Task: estimate the HSE06-D3(BJ) on r²SCAN+rVV10 geometries result for an antiparallel bilayer of CdI2-type ZnBr2 on SnS2 sliding from AbC AcB to AbC BaC stacking (sites lettered from the bottom, anions in capitals, strained to a common lattice) (remark: not checked against measurements).
Answer: shift in the vacuum electrostatic potential step, Δ(V<sub>above</sub> − V<sub>below</sub>) -6.5 mV and switchable 2D polarization (half the absolute change in out-of-plane dipole moment per unit area) 0.029 pC/m

Q: What does HSE06-D3(BJ) on r²SCAN+rVV10 geometries give for a bilayer of GaSe-type GaInS2 (S-In-Ga-S from the bottom) on HfSe2 sliding from AbC AbbA to AbC BccB stacking (sites lettered from the bottom, anions in capitals, strained to a common lattice) (remark: not checked against measurements)?
A: The shift in the vacuum electrostatic potential step, Δ(V<sub>above</sub> − V<sub>below</sub>) is -33.6 mV and the switchable 2D polarization (half the absolute change in out-of-plane dipole moment per unit area) is 0.149 pC/m.